| compound | space group | functional | heat of formation [eV per atom] |
|---|---|---|---|
| CuAgSn | P4/nmm, No. 129 | r2SCAN+rVV10 | 0.15 |